Calculations on NiRbBr3(10-10) surface (P6_3/mmc) (18.8 Å thick layer) with r2SCAN (remark: not the ground state) yield a magnetization M of 0.40 μB per atom.